DFT results

Formula  Space group  System  Functional  Bulk modulus B0 [GPa]  observed
SrScAuSe3  P21/m  -  PET-OMAD-S (machine-learned potential)  49  -
intermetallic Nb2PtNi3  Pmm2  -  PET-OMat-S (machine-learned potential)  205  -
NaCuI6 (sodium copper iodide)  P-1  at the lattice parameters of NaAuI6  PBEsol  6  -
Co6NiTa2Sn2  P3m1  -  MACE-MPA-0 (machine-learned potential)  183  -
C7H5P  Pc  on the lattice of C7H5As  HSE06+D3  5  -
CdHgSSe  R3m  -  PET-OMat-S (machine-learned potential)  46  -
intermetallic Pt2AuSn4  R-3m  -  PET-OMat-S (machine-learned potential)  91  -
intermetallic WCoFe6  Fmmm  -  PET-OMat-S (machine-learned potential)  84  -
In2BiSe (indium bismuth selenide)  R-3m  -  r²SCAN  51  -
ErCu2As2  P-3m1  -  MACE-MPA-0 (machine-learned potential)  98  -
CaAuF5 (calcium gold fluoride)  P-1  -  r²SCAN  22  -
CuIn2BiSe2 (copper indium bismuth selenide)  I-4m2  -  r²SCAN  49  -
Sc5Co4Sb (scandium cobalt antimonide)  P4/mmm  -  SevenNet-l3i5 (machine-learned potential)  104  -
Ba2UCrO6 (barium uranium chromium oxide)  Fm-3m  -  MACE-MPA-0 (machine-learned potential)  137  -
Xe (xenon)  Fm-3m  -  HSE06+D3  2  Xe (solid, Fm-3m): bulk modulus 3.6 GPa (low-temperature solid)
TaNbCo6  Pmm2  -  MACE-MPA-0 (machine-learned potential)  220  -